At the HISS level, a (11-20) slab of Mo2AlC (molybdenum aluminum carbide) (#160) (7.5 Å film) (remark: doubtful: it includes the strain energy of another functional's geometry) shows a surface energy of 2.71 J/m2. At the r2SCAN level, the (010) surface of La3NiSi3 (Imm2) (8.7 Å film) shows a surface energy of 1.35 J/m2. At the PBEsol level, a (110) slab of Nb5W3 intermetallic (#123) (9.1 Å film) shows a surface energy of 2.77 J/m2. At the HISS level, a (101) slab of Zr3RuFe2 intermetallic (#123) (6.0 Å film) (remark: doubtful: it includes the strain energy of another functional's geometry) shows a surface energy of 2.07 J/m2. At the r2SCAN+rVV10 level, the (101) surface of Y5NiAu4 (P4/mmm) (3.4 Å film) shows a surface energy of 1.49 J/m2. At the SevenNet-l3i5 (machine-learned potential) level, the (0001) surface of Ti6Al2O (P-3m1) (4.6 Å film) shows a surface energy of 1.56 J/m2. According to HSE12, a (110) slab of Al2PSb (#122) (8.2 Å film) (remark: doubtful: it includes the strain energy of another functional's geometry) has a surface energy of 0.78 J/m2. At the N12 level, the (10-10) surface of La3AuGa3Ge2 (P-62m) (18.9 Å film) (remark: doubtful: it includes the strain energy of another functional's geometry) shows a surface energy of 1.02 J/m2.